LDA predicts that RP-phase Sr<sub>2</sub>TiO<sub>4</sub> with 2 Ca_Sr per 4 f.u. (lowest arrangement found, stress-free, space group Cmm2, the ideal Ruddlesden-Popper cell's axes a ≤ b) (remark: not checked against measurements; its symmetry isn't settled; includes local shifts around the defects) has an avg. Ti polar shift ∥ a of 0.000 Å, an average polar displacement of Ti along b of 0.000 Å, a mean Ti polar displacement along the c axis of 0.008 Å and an ionic polarization P<sub>ion</sub> (nominal charges) of 0.4 μC/cm².
r2SCAN+rVV10 predicts that perovskite SrTiO3 with 4 Ca for Sr in 8 formula units (one quasi-random cell, (001) film at +3% biaxial strain, space group Pm, pseudocubic axes a ≤ b) (remark: not checked against measurements; the perovskite cell's tilts and polarity may come from its cation order; for one orientation of the dopants; omits the quantum motion that keeps real SrTiO3 non-polar; includes local shifts around the defects) has an avg. Ti polar shift ∥ a of 0.197 Å, an average polar displacement of Ti along b of 0.131 Å and a mean Ti polar displacement along the c axis of 0.000 Å.
PBEsol gives RP-structured Sr<sub>3</sub>Ti<sub>2</sub>O<sub>7</sub> ((001) film at +2% biaxial strain, space group Cmc21, the ideal Ruddlesden-Popper cell's axes a ≤ b) (remark: not checked against measurements; functionals give different space groups) an avg. Ti polar shift ∥ a of 0.085 Å, an average polar displacement of Ti along b of 0.085 Å and a mean Ti polar displacement along the c axis of 0.000 Å.
r2SCAN+rVV10 gives rutile TiO2 with 1 La for Ti and 1 F for O in 16 formula units (lowest arrangement found, stress-free, space group Cm, the ideal rutile cell's axes a ≤ b) (remark: not checked against measurements; the rutile cell is partly reconstructed; the rutile cell can't hold a distortion that may lower it; undoped rutile TiO2 comes out much too soft; includes local shifts around the defects) an avg. Ti polar shift ∥ a of 0.047 Å, an average polar displacement of Ti along b of 0.020 Å and a mean Ti polar displacement along the c axis of 0.000 Å.
LDA gives rutile-structured TiO<sub>2</sub> with 2 gallium substituted for titanium and 2 interstitially incorporated lithium per 8 formula units (lowest arrangement found, stress-free, space group C2, the ideal rutile cell's axes a ≤ b) (remark: not checked against measurements; functionals give different forms of the rutile cell; undoped rutile TiO2 comes out much too soft; includes local shifts around the defects) an avg. Ti polar shift ∥ a of 0.000 Å, an average polar displacement of Ti along b of 0.000 Å, a mean Ti polar displacement along the c axis of 0.038 Å and an ionic polarization P<sub>ion</sub> (nominal charges) of 4.5 μC/cm².
LDA predicts that anatase TiO2 with 1 Ba for Ti and 2 interstitial H in 16 formula units (lowest arrangement found, stress-free, space group C2, the ideal anatase cell's axes a ≤ b) (remark: not checked against measurements; includes local shifts around the defects) has an avg. Ti polar shift ∥ a of 0.022 Å, an average polar displacement of Ti along b of 0.022 Å, a mean Ti polar displacement along the c axis of 0.000 Å and an ionic polarization P<sub>ion</sub> (nominal charges) of 2.4 μC/cm².
PBEsol gives a SrTiO<sub>3</sub>-based perovskite alloy with 1 Sc on the Ti sublattice and 1 F on the O sublattice per 4 formula units (lowest arrangement found, stress-free, space group P1, pseudocubic axes a ≤ b ≤ c) (remark: not checked against measurements; functionals disagree on how polar it is; omits the quantum motion that keeps real SrTiO3 non-polar; includes local shifts around the defects) an avg. Ti polar shift ∥ a of 0.018 Å, an average polar displacement of Ti along b of 0.008 Å and a mean Ti polar displacement along the c axis of 0.049 Å.
r2SCAN+rVV10 predicts that (Be, F) co-doped anatase TiO<sub>2</sub> (1 Be_Ti + 2 F_O in 16 f.u.) (lowest arrangement found, stress-free, space group P1, the ideal anatase cell's axes a ≤ b) (remark: not checked against measurements; includes local shifts around the defects) has an avg. Ti polar shift ∥ a of 0.002 Å, an average polar displacement of Ti along b of 0.010 Å and a mean Ti polar displacement along the c axis of 0.010 Å.
LDA gives rutile TiO2 with 2 N for O and 1 O vacancy in 8 formula units (lowest arrangement found, stress-free, space group Imm2, the ideal rutile cell's axes a ≤ b) (remark: not checked against measurements; undoped rutile TiO2 comes out much too soft; includes local shifts around the defects) an avg. Ti polar shift ∥ a of 0.020 Å, an average polar displacement of Ti along b of 0.020 Å, a mean Ti polar displacement along the c axis of 0.000 Å and an ionic polarization P<sub>ion</sub> (nominal charges) of 7.2 μC/cm².
LDA gives rutile TiO2 with 1 Ba for Ti and 2 F for O in 8 formula units (lowest arrangement found, stress-free, space group Imm2, the ideal rutile cell's axes a ≤ b) (remark: not checked against measurements; the rutile cell is partly reconstructed; undoped rutile TiO2 comes out much too soft; includes local shifts around the defects) an avg. Ti polar shift ∥ a of 0.017 Å, an average polar displacement of Ti along b of 0.017 Å, a mean Ti polar displacement along the c axis of 0.000 Å and an ionic polarization P<sub>ion</sub> (nominal charges) of 7.4 μC/cm².
LDA gives Hf-substituted perovskite SrTiO<sub>3</sub> (1 Hf on Ti sites per 4 formula units) ((001) film at -1% biaxial strain, space group P1, pseudocubic axes a ≤ b) (remark: not checked against measurements; functionals give different space groups; for one orientation of the dopants; omits the quantum motion that keeps real SrTiO3 non-polar; includes local shifts around the defects) an avg. Ti polar shift ∥ a of 0.001 Å, an average polar displacement of Ti along b of 0.001 Å and a mean Ti polar displacement along the c axis of 0.074 Å.
LDA predicts that Ba-substituted perovskite SrTiO<sub>3</sub> (1 Ba on Sr sites per 4 formula units) ((001) film clamped to the lattice of SrRuO3, space group Pm, pseudocubic axes a ≤ b) (remark: not checked against measurements; for one orientation of the dopants; its symmetry isn't settled; omits the quantum motion that keeps real SrTiO3 non-polar; includes local shifts around the defects) has an avg. Ti polar shift ∥ a of 0.008 Å, an average polar displacement of Ti along b of 0.008 Å and a mean Ti polar displacement along the c axis of 0.063 Å.